Computed values

ωB97M-V//r2SCAN+rVV10 predicts that AlMe2(OiPr) adsorbed on bare bixbyite In2O3(111) (coverage 0.56 per nm², intact) (remark: not checked against measurements; counts from the monomer, though the vapour can be largely dimers; at best metastable, as a reacted form is lower in r2SCAN+rVV10) has an electronic adsorption energy ΔE_ads, exothermic negative of -3.30 eV.
LDA on r2SCAN+rVV10 geometries predicts that Ta in place of Hf at the 180° domain wall on (100) in polar orthorhombic (Pca21) Hf0.5Zr0.5O2 (with the tetragonal pattern reversed and the polar layers in register, cations ordered in planes that alternate along c, charge +1, defect at (0, 0, 0) of the non-polar parent's cell, one defect per 51 Å² of wall) (remark: not checked against measurements; uncorrected for its images' field, which can attract the wall) has a defect-to-DW binding energy (positive means attraction) of 0.077 eV and a magnitude of the defect energy difference between the two domains of 0.003 eV.
rev-vdW-DF2 predicts that the band of the O-H stretch of weakly hydrogen-bonded OH bonded to Si (2 modes per cell) at the reacting site before the step O-H* + SiMe2(NMe2)2 → O-SiMe2(NMe2)* + HNMe2 on α-cristobalite SiO2(101) slab bearing 4.9 single silanols (≡Si-OH) per square nanometer of surface (1.6 nm² cell) has an average length of the bonds undergoing the stretching vibration of 0.981 angstrom.
a collision-limit estimate on ωB97M-V//PBE0-D3(BJ) gives the gas-phase reaction AgCl(PMe3) → AgCl + PMe3 (remark: not checked against measurements) a log10 of the upper limit to the high-pressure-limit rate constant (s⁻¹) at 200 °C of -0.9, a log10 of the upper limit to the high-pressure-limit rate constant (s⁻¹) at 300 °C of 2.3 and a log10 of the upper limit to the high-pressure-limit rate constant (s⁻¹) at 400 °C of 4.6.
B2GP-PLYP-D3(BJ)//ωB97X-D3(BJ) predicts that the gas-phase dissociation TiMeF2 → TiF2 + CH3 (remark: not checked against measurements) has a BDE(0 K) of 2.71 eV.
PBEsol predicts that wurtzite AlN co-doped with Zn on 8.33% of cation sites and O on 8.33% of anion sites (stress-free, one quasi-random Al44Zn4N44O4 cell) (remark: the same calculation in r2SCAN+rVV10 missed its lab check) has an optical dielectric constant normal to the c-axis of 4.54 and an ε∞ (E ∥ c) of 4.76.
RPBE//rev-vdW-DF2 predicts that the reaction cyclo[CCCHCHCHCH]* → CHCHCHCHCC* on Si-terminated tetragonal WSi2(112) (remark: not checked against measurements; the surface itself rearranges) has a surface reaction energy ΔE, each adsorbate in its own cell of 1.00 eV.
HSE06-D3//r2SCAN+rVV10 gives Ta(NMe2)5 adsorbed on β-Si3N4(0001) with 6.0 OH and 6.0 NH per nm² (coverage 0.67 per nm², intact) (remark: not checked against measurements; the surface is metastable, as it has a lower form; at best metastable, as a reacted form is lower in r2SCAN+rVV10) an electronic adsorption energy ΔE_ads, exothermic negative of -0.96 eV.
r2SCAN+rVV10 predicts that the reaction Al (second layer) + Si (top layer) → Al (top layer) + Si (second layer) (direct exchange between the top two layers; the two bonded atoms swap places directly, with no adatom or vacancy to help) on clean Si(001)-2×1, strained by −3.0% in its plane (2.22 nm² cell) (remark: the reference surface relaxed to a lower form) has a ZPE(final state) − ZPE(initial state) of 0.00 eV.
LC-ωPBE-D3(BJ)/SMD//B3LYP-D4 predicts that the wet-etch step in which aqueous HF2⁻ cleaves GeF3-H at the Ge-H bond (3 further explicit waters, etchant at 1 mol/L, associative path) (remark: this method missed its lab check; no saddle was found, so a constrained structure stands in for it; in ωB97M-V/SMD it lies below a neighboring minimum, so is no barrier from that side) has a G(TS1) − G(separated reactants) for Ge–F formation at 25 °C of 34.2 kJ/mol.
HSE06 on r2SCAN geometries predicts that an In atom (bonded to 5 O at 2.11 to 2.19 Å) in amorphous In-Zn-O with In:Zn = 1:2 (defect-free, quenched sample 1) (remark: such values missed their lab check, which had only other elements; a learned potential made the glass) has a nuclear quadrupole interaction constant C_Q(¹¹⁵In) of 221 MHz.
r2SCAN ΔSCF predicts that In on Hf's site next to a vacancy of O in monoclinic HfO2 (P21/c) (charge -1, on the O site with 3 Hf at 2.04 to 2.14 Å, atom: Hf with 6 O at 2.00 to 2.23 Å, 2.2 Å from the defect) (remark: such values missed their lab check, which had only other elements; the frozen core may make Hf's shifts 10 to 20% too large) has a Hf 4f core-electron binding energy shift (ΔCEBE) relative to the pristine lattice of -0.48 eV, an initial-state component of the hafnium 4f XPS chemical shift, referenced to the defect-free host of -0.24 eV and a final-state term of the Hf 4f CLS (referenced to the defect-free bulk) of -0.24 eV.